AuGaI3Br (P1) was studied in r²SCAN+rVV10, where its energy above hull equals 36 meV/atom, its cohesive energy equals 2.53 eV/atom, its density equals 5.41 g/cm³ and its formation energy with spin-orbit coupling equals -0.396 eV/atom.